Computed values

[r2SCAN+rVV10 with HSE06 band edges] cubic Ta(110) deposited on tetragonal AgAlSe₂(110) (remark: this method failed a lab check: a barrier's change between two metals on one substrate): electron barrier = 0.241 eV, hole barrier = 2.07 eV
[r2SCAN+rVV10 with HSE06 band edges] orthorhombic SrNbO₃(100) deposited on tetragonal SnO₂(100) (remark: this method failed a lab check: a barrier's change between two metals on one substrate): electron barrier = -0.383 eV, hole barrier = 3.24 eV
[r2SCAN+rVV10 with HSE06 band edges] Fd-3m MgSc2S4(110) on F-43m GaSb(110): valence offset (film less substrate) = -2.53 eV, conduction offset (film less substrate) = -0.537 eV
[r2SCAN+rVV10 with HSE06 band edges] trigonal Tm₂O₂S(01-11)/trigonal SiO₂(10-10) (remark: 4f levels left out): valence offset (film less substrate) = 2.44 eV, conduction offset (film less substrate) = -1.30 eV
[r2SCAN+rVV10] tetragonal Sn(110)/tetragonal Ba₂Nb₅O₉(001) interface: work of separation = 0.992 J/m², shortest distance across = 3.38 Å, contact potential = 2.44 eV
[r2SCAN+rVV10] Pt(100)/ML WSSe (S side down) contact: unrelaxed work of separation = 1.49 J/m², spacing = 2.26 Å, work function of the contact = 5.83 eV, change of vacuum level on adding the sheet = -1.64 eV
[r2SCAN+rVV10] Sn(100)/corundum-structured Al₂O₃(0001) stack: spacing = 2.46 Å
[DFT (r2SCAN)] InAlAs₂(001) covered by Os: interface energy = 1.92 J/m²
[HSE06 with r2SCAN's spin-orbit shift] vertical MoS₂/HfNBr heterostructure of monolayers: calculated lower sheet's gap = 2.97 eV, calculated upper sheet's gap = 2.07 eV
[r2SCAN+rVV10] cubic InP(110)/cubic GeTe(110) interface: work of separation = 0.851 J/m², shortest distance across = 2.57 Å, interface dipole = -0.174 eV
[r2SCAN+rVV10 with HSE06 band edges] P41212 TeO2(101) on R-3m KPrTe2(10-14) (remark: 4f levels left out): valence offset (film less substrate) = -2.36 eV, conduction offset (film less substrate) = 0.162 eV
[r2SCAN+rVV10] vertical antimonene/WS₂ heterostructure of monolayers: binding energy = 13.6 meV/Å², spacing = 3.64 Å, interface dipole = -0.0192 eV
[r2SCAN+rVV10] cubic ScAl₃(100)/cubic AlSb(100) interface (remark: this method failed a lab check: work of separation): work of separation = 1.33 J/m²
[r2SCAN+rVV10] cubic YNiSb(100)/tetragonal LaSF(001) interface: work of separation = 1.22 J/m², shortest distance across = 2.33 Å, interface dipole = -0.654 eV
[r2SCAN+rVV10 with HSE06 band edges] Sn(101)/ML WSe₂ contact (remark: this method failed a lab check: a barrier's change between two contacts, against spectra): electron barrier = 0.940 eV, hole barrier = 0.809 eV
[r2SCAN+rVV10] Pnma K2SO4(001) on Fd-3m Si(110): work of separation = 0.430 J/m², shortest distance across = 1.81 Å, interface dipole = -3.29 eV